First-principles data

formula	theory	result
GaSb/In0.625Al0.375As0.8125Sb0.1875 on In0.875Al0.125As(001)	HSE06 + SOC	ΔE$_c$ (In$_{0.625}$Al$_{0.375}$As$_{0.8125}$Sb$_{0.1875}$ relative to GaSb) -0.494 eV; ΔE$_v$ (GaSb relative to In$_{0.625}$Al$_{0.375}$As$_{0.8125}$Sb$_{0.1875}$) 0.674 eV; theoretical band gap E$_g$ of GaSb 0.655 eV; theoretical band gap E$_g$ of In$_{0.625}$Al$_{0.375}$As$_{0.8125}$Sb$_{0.1875}$ 0.835 eV
junction between In$_{0.3125}$Ga$_{0.6875}$As$_{0.125}$Sb$_{0.875}$ and In$_{0.125}$Al$_{0.875}$As$_{0.375}$Sb$_{0.625}$ on a (001) GaSb substrate	HSE06 + SOC	ΔE$_c$ (In$_{0.125}$Al$_{0.875}$As$_{0.375}$Sb$_{0.625}$ relative to In$_{0.3125}$Ga$_{0.6875}$As$_{0.125}$Sb$_{0.875}$) 0.539 eV; ΔE$_v$ (In$_{0.3125}$Ga$_{0.6875}$As$_{0.125}$Sb$_{0.875}$ relative to In$_{0.125}$Al$_{0.875}$As$_{0.375}$Sb$_{0.625}$) 0.522 eV; theoretical band gap E$_g$ of In$_{0.3125}$Ga$_{0.6875}$As$_{0.125}$Sb$_{0.875}$ 0.333 eV; theoretical band gap E$_g$ of In$_{0.125}$Al$_{0.875}$As$_{0.375}$Sb$_{0.625}$ 1.39 eV